* gas-phase dissociative electron attachment e⁻ + In(MeCp)Me2 → InMe2 + MeCp⁻: B2GP-PLYP-D3(BJ)//ωB97X-D3(BJ) (remark: not checked against measurements) 0 K thermochemical threshold energy 0.97 eV